Computed values

Task: estimate the rev-vdW-DF2 result for the surface step Al(N(CH₃)₂)(Cp)* → Al(Cp)* + N(CH₃)₂* on the Al-terminated Ni₂Al₃(10-11) surface.
Answer: Al-N distance in the transition state (breaking bond) 3.16 Å, magnitude of the transition state's imaginary frequency (rigid slab) 57 cm-1, net Bader charge on the adsorbate in the transition state -0.87 e and zero-point correction to the forward barrier 0.02 eV

Task: estimate the rev-vdW-DF2 result for the reaction Al(N(CH3)3)* → Al* + N(CH3)3* on Al-terminated D023-ZrAl3(110).
Answer: Al-N distance in the transition state (breaking bond) 3.15 Å, magnitude of the transition state's imaginary frequency (rigid slab) 36 cm-1, net Bader charge on the adsorbate in the transition state 0.04 e and zero-point correction to the forward barrier -0.06 eV